Calculated properties

Formula; Case; Theory; Remark; Result
amorphous In-Ga-Zn oxide (In:Ga:Zn = 3:2:1); "In atom (bonded to 5 O; to 6 O without the defect; 2.46 Å from the defect) at an O vacancy holding one H (charge +1; as H on metal; the missing O was bonded to 1 In, 1 Ga and 2 Zn; nearest metals Ga at 1.9 Å, Zn at 2.3 Å, In at 2.5 Å, Zn at 2.6 Å and Ga at 3.2 Å)"; r2SCAN meta-GGA; "such values missed their lab check, which had only other elements; a learned potential made the glass; includes a lasting rearrangement of the glass; the sign means little, as η is near 1"; "quadrupole coupling C_Q of ¹¹⁵In 146 MHz; field-gradient asymmetry η 0.90"
amorphous ternary oxide containing indium and zinc in a mole ratio of 2 to 1; In atom (bonded to 6 O at 2.14 to 2.27 Å), pristine, quenched model 6; r2SCAN with semicore states; "such values missed their lab check, which had only other elements; a learned potential made the glass"; quadrupole coupling C_Q of ¹¹⁵In -146 MHz
a-In–Ga–Zn–O with cation ratio In:Ga:Zn = 3:1:1; In atom (bonded to 5 O at 2.10 to 2.26 Å), pristine, quenched model 6; LAK on r2SCAN geometries; "such values missed their lab check, which had only other elements; a learned potential made the glass"; quadrupole coupling C_Q of ¹¹⁵In 297 MHz
a-In–Ga–Zn–O with cation ratio In:Ga:Zn = 4:1:1; "In atom (bonded to 5 O; to 4 O without the defect; 2.48 Å from the defect) at an O vacancy holding two H (charge +2; as one H on metal and a hydroxyl; the missing O was bonded to 4 In; nearest metals In at 2.1 Å, In at 2.3 Å, In at 2.5 Å, In at 2.6 Å and Ga at 3.3 Å)"; LAK on r2SCAN geometries; "such values missed their lab check, which had only other elements; a learned potential made the glass"; quadrupole coupling C_Q of ¹¹⁵In 291 MHz